ωB97X-D3(BJ) gives the homogeneous gas reaction in which Pt(CH$_3$)$_2$(CO)$_2$ and AlH$_3$ swap ligands to yield PtH(CH$_3$)(CO)$_2$ and AlH$_2$(CH$_3$) a length of the newly formed Pt–H bond in the first product of 1.60 angstrom, a Mayer bond order between the newly bonded Pt and H atoms in the first product of 0.85, a charge on Pt in the first product from Hirshfeld population analysis of 0.19 e, a newly formed Al–C bond distance in product 2 of 1.95 angstrom, an Al–C Mayer bond order in the second product (new bond) of 1.07 and a partial atomic charge of aluminum in the second product (Hirshfeld method) of 0.52 e.
PBEsol gives the band of the O-H stretch of weakly hydrogen-bonded OH bonded to Ga and W (one mode per cell) at the reacting site after the step O-WF5* + H2O → O-WF4(OH)* + HF (earlier: WF6 binds at O-H and loses F as HF) on amorphous InGaZnO4 with 6.9 OH per nm² (1.2 nm² cell) (remark: not checked against measurements; one small patch, and a learned potential made the glass; the product may have lower forms) an I$_{IR}$ per cell (E ⊥ surface) of 55 km/mol.
binary-encounter-Bethe (BEB) theory on G0W0 levels//ωB97X-D3(BJ) predicts that gaseous RuO2(OH) (name: hydroxodioxoruthenium) (remark: not checked against measurements) has a peak total electron-impact ionisation cross-section of 9.95 Å² and an electron ionization (EI) cross-section peak energy of 93 eV.
r2SCAN predicts that GaAlAs2 (P-4m2) with O on 3.12% of the As sites (6.8×10²⁰ cm⁻³) (ordered alloy, periodic array of neutral dopants, at the undoped r2SCAN lattice, site symmetry m, no spin-orbit coupling) (remark: not checked against measurements; another form is close in energy, and other methods may prefer it; the conduction band edge is ill-defined) has a shift on doping of the fourth-lowest level into which the conduction band edge splits (majority spin) of 0.190 eV, a spectral weight of the fourth-lowest level into which the conduction band edge splits (majority spin) of 7 %, a shift on doping of the fifth-lowest level into which the conduction band edge splits (majority spin) of 0.234 eV and a spectral weight of the fifth-lowest level into which the conduction band edge splits (majority spin) of 9 %.
r2SCAN predicts that cubic Al$_3$Sc (scandium trialuminide) [Pm-3m, cubic] (L12 structure, hydrostatic tension of 2 GPa held constant, [111] uniaxial tension, other stresses relaxed, stress and strain zeroed at the hydrostatic state) has a minimum Al–Al distance at maximum stress among atoms that are neighbors in the unstrained crystal of 2.87 angstrom, a length of the longest original Al–Al bond at the stress maximum of 3.24 angstrom, a shortest Al–Sc bond length at peak stress among bonds present in the unstrained crystal of 2.87 angstrom and a max. Al-Sc interatomic distance at max. stress (zero-strain neighbor list) of 3.24 angstrom.
binary-encounter-Bethe (BEB) theory on G0W0 levels//ωB97X-D3(BJ) predicts that gaseous Pt(MeCp)Me2 (name: dimethyl(methylcyclopentadienyl)platinum) (remark: not checked against measurements) has a peak total electron-impact ionisation cross-section of 29.8 Å² and an electron ionization (EI) cross-section peak energy of 70 eV.
r²SCAN+rVV10 predicts that the reaction O-H* + Cu(dmap)2 → O-Cu(dmap)* + Hdmap (first ligand exchange; dmap = 1-dimethylamino-2-propoxo) on hydroxylated monoclinic HfO$_2$(-111) surface with terminal and bridging OH densities of 2.3 and 2.3 nm⁻², respectively (1.31 nm² supercell) (remark: not checked against measurements) has an adsorption energy before reaction (negative if bound) of -2.20 eV, an E(separated products) − E(separated reactants) of -0.43 eV, an energy change from the separated reactants to the separated products, at the energetically preferred site found of -1.39 eV, a product-complex energy relative to the separated reactants (products adsorbed, not yet desorbed) of -2.58 eV and an E$_{des}$ of the gaseous product of 2.15 eV.
PBEsol gives the band of the symmetric C-H stretch of CH3 bonded to C (4 modes per cell) at the reacting site after the step Hf(NEtMe)4 → Hf(NEtMe)3* + NEtMe* on p(2×2) asymmetric-dimer phase of bare Ge(100) (1.3 nm² surface cell) (remark: another conformer than in r2SCAN+rVV10; the product may have lower forms) a d$_{avg}$ of the bonds involved in the stretching mode of 1.105 angstrom.
PBEsol on HSE06 geometries predicts that a Na dopant on an Al site in AlN (aluminum nitride) (charge -1, spin 1/2, about Cs symmetry, nucleus: Na with 4 N at 2.17 to 2.22 Å, part of the defect, 2.22 Å from the atom with the most spin) (remark: the isotropic part lacks core polarization) has an isotropic ²³Na HFCC of -17.4 MHz and a ²³Na dipolar hyperfine coupling T (A∥ = a$_{iso}$ + 2T) of 11.4 MHz.
r²SCAN on r²SCAN+rVV10 geometries predicts that a C atom (bonded to 2 H, N and C; one of 4 alike) of intact adsorbed Zr(NEtMe)4 on bare NiSi(010), in the setting Pnma, whose b is the shortest axis (coverage 0.44 per nm²) (remark: the thin slab distorts; the surface is metastable, as it has a lower form; partly dissociated, with a bond stretched by over 18%; a charge-transfer final state, so the main line may lie higher) has a Bader charge on core-ionised C, counting the hole's positive charge of -0.75 e and a gain in QTAIM electron population of the adsorbate due to the core hole (exaggerates the charge transfer) of 0.51.
HISS gives an O vacancy near the interface of amorphous SiO2 on β-Ga2O3(010) (3.1 Å into the amorphous SiO2 from interface 1, at a site bonded to 2 Si) (remark: one site in one model; shallow levels aren't counted; a nearby site is lower; a lower state of another sort isn't counted) an equilibrium charge state for E$_F$ at E$_V$ of β-Ga$_2$O$_3$ of 2 e and a stable defect charge with Fermi energy at the conduction band bottom of β-Ga$_2$O$_3$ of 0.00 e.
CCSD(T)//ωB97X-D3(BJ) predicts that dissociative ionization of gas-phase Zn(SiCl$_3$)Cl by electron impact to give Zn(SiCl$_3$)⁺ + Cl + 2e⁻ (remark: not checked against measurements) has a 0 K thermochemical limit for the reaction of 11.79 eV.